Computed values

crystal; symmetry; system; theory; result
CoWP; Pnma; (001) surface, 10.1 Å film; r2SCAN+SOC; calculated band gap 0.00 eV
YScInN₃ (yttrium scandium indium nitride); -; (010) thin film, thickness ≈ 7 Å, indices referred to the ordered cell, Bi substituted for the outermost Y; PBE; "mean distance to the nearest neighbour 2.283 Å; height between the outermost atoms 5.140 Å; distance from a replaced site to the nearest atom of the rest of the film 2.461 Å"
ZrTaMo; Cmmm; (010) surface, 20.8 Å film; SevenNet-l3i5 (machine-learned potential); surface energy 1.33 J/m²
NiH; Fm-3m; (001) surface, 11.0 Å film; MACE-MPA-0 (machine-learned potential); surface energy 2.56 J/m²